crystal	system	functional	remark	quadrupole coupling C_Q of ⁶⁷Zn [MHz]
amorphous phase of InGaZnO4 (3 K/ps quench)	Zn atom (bonded to 4 O; 3.62 Å from the defect) at an O vacancy (charge 0; the missing O was bonded to 1 In, 1 Ga and 2 Zn; nearest metals Ga at 1.5 Å, Zn at 1.5 Å, In at 2.2 Å, Zn at 2.5 Å and Zn at 3.6 Å)	LAK on r²SCAN geometries	such values missed their lab check; a learned potential made the glass	31.4